DFT results

MgSnSTe in Amm2 was studied in r2SCAN, where its volume equals 26.7 A^3/atom.

SrCa2Cr3Ni3P6 in F222 (at 9 GPa) was studied in PBEsol+DMFT, where its largest screened d-shell local moment in the paramagnetic phase equals 0.499 μ_B, its maximum equal-time d-shell moment equals 1.974 μ_B and its quasiparticle mass renormalisation equals 1.344.

NaIn2Br3 in Immm was studied in GAM, where its computed direct band gap equals 2.132 eV.

AgCu2AlTe4 in I-42m was studied in MS-PBEl, where its density of states N(E) averaged over approximately EF ± 0.2 eV equals 0.634 states/eV per atom.